DFT results

| Formula | Functional | Remark | BDE(0 K) [eV] |
|---|---|---|---|
| vapor-phase elimination of atomic F from WOF to give WO | PBE0-D3(BJ)//ωB97X-D3(BJ) | not checked against measurements; a ground state's spin is unsure | 5.98 |